{"compound": "triclinic Ge1 Li2 O4 Rb2", "space_group": "P-1", "method": "r2SCAN", "mean atoms-in-molecules (AIM) basin volume for Rb [Å3]": 24.6, "mean atoms-in-molecules (AIM) basin volume for Li [Å3]": 3.0, "mean atoms-in-molecules (AIM) basin volume for Ge [Å3]": 8.2, "mean atoms-in-molecules (AIM) basin volume for O [Å3]": 17.8}
{"compound": "tetragonal Bi2 Ca1 Cs2 Sr1", "space_group": "P-4m2", "method": "r2SCAN+rVV10", "mean atoms-in-molecules (AIM) basin volume for Cs [Å3]": 46.2, "mean atoms-in-molecules (AIM) basin volume for Sr [Å3]": 23.1, "mean atoms-in-molecules (AIM) basin volume for Ca [Å3]": 18.3, "mean atoms-in-molecules (AIM) basin volume for Bi [Å3]": 71.8}
{"compound": "WFe5Al4", "space_group": "P4/mmm", "method": "r2SCAN", "mean atoms-in-molecules (AIM) basin volume for W [Å3]": 15.9, "mean atoms-in-molecules (AIM) basin volume for Fe [Å3]": 16.4, "mean atoms-in-molecules (AIM) basin volume for Al [Å3]": 7.3}
{"compound": "monoclinic Se3 Sn4 Te1", "space_group": "Pm", "method": "r2SCAN+rVV10", "mean atoms-in-molecules (AIM) basin volume for Sn [Å3]": 24.5, "mean atoms-in-molecules (AIM) basin volume for Te [Å3]": 36.4, "mean atoms-in-molecules (AIM) basin volume for Se [Å3]": 30.8}
{"compound": "monoclinic Al1 Au6 Sn1", "space_group": "C2/m", "method": "r2SCAN", "mean atoms-in-molecules (AIM) basin volume for Au [Å3]": 20.7, "mean atoms-in-molecules (AIM) basin volume for Al [Å3]": 6.7, "mean atoms-in-molecules (AIM) basin volume for Sn [Å3]": 17.8}
{"compound": "monoclinic As4 La3 Rh7", "space_group": "C2/m", "method": "r2SCAN", "mean atoms-in-molecules (AIM) basin volume for La [Å3]": 19.3, "mean atoms-in-molecules (AIM) basin volume for Rh [Å3]": 18.1, "mean atoms-in-molecules (AIM) basin volume for As [Å3]": 17.2}
{"compound": "rhombohedral Al4 Ge2 La1 Pd1", "space_group": "R-3m", "method": "r2SCAN", "mean atoms-in-molecules (AIM) basin volume for La [Å3]": 23.2, "mean atoms-in-molecules (AIM) basin volume for Pd [Å3]": 35.7, "mean atoms-in-molecules (AIM) basin volume for Al [Å3]": 9.1, "mean atoms-in-molecules (AIM) basin volume for Ge [Å3]": 34.1}
{"compound": "tetragonal Ir1 Sn2 Sr1 Zn1", "space_group": "P4/nmm", "method": "r2SCAN", "mean atoms-in-molecules (AIM) basin volume for Sr [Å3]": 19.5, "mean atoms-in-molecules (AIM) basin volume for Ir [Å3]": 27.9, "mean atoms-in-molecules (AIM) basin volume for Zn [Å3]": 19.9, "mean atoms-in-molecules (AIM) basin volume for Sn [Å3]": 24.7}